{"formula": "CaFe2P2", "sg": "I4/mmm", "xc": "r²SCAN+rVV10", "ρ_calc [g/cm³]": 4.53, "decomposition energy ΔEd (compound minus competing phases) [meV/atom]": -36, "cohesive energy (E_coh) [eV per atom]": 4.59, "N(EF) [per eV per atom]": 0.10}
{"formula": "Cs2MnTe2", "sg": "Ibam", "xc": "r²SCAN+rVV10", "ρ_calc [g/cm³]": 4.47, "decomposition energy ΔEd (compound minus competing phases) [meV/atom]": -33, "cohesive energy (E_coh) [eV per atom]": 3.12}
{"formula": "HfRh6SiP3", "sg": "P-6", "xc": "r²SCAN", "ρ_calc [g/cm³]": 9.82, "decomposition energy ΔEd (compound minus competing phases) [meV/atom]": 53, "cohesive energy (E_coh) [eV per atom]": 5.81, "N(EF) [per eV per atom]": 0.30}
{"formula": "NiAgIn4", "sg": "P4/nbm", "xc": "r²SCAN", "ρ_calc [g/cm³]": 8.51, "decomposition energy ΔEd (compound minus competing phases) [meV/atom]": 65, "cohesive energy (E_coh) [eV per atom]": 2.91, "N(EF) [per eV per atom]": 0.44}